compound; space group; method; remark; highest Γ-point phonon frequency [cm^-1]
gamma-CuTi; -; SevenNet-l3i5 (machine-learned potential); without LO-TO splitting; 288
Ag2SrSi2; #139; PET-MAD-S 1.6 (machine-learned potential); without LO-TO splitting; 408
MnYAs2; #129; SevenNet-0 (machine-learned potential); without LO-TO splitting; 228
ZrSiGe2; #38; DFT-PBE; without LO-TO splitting; 319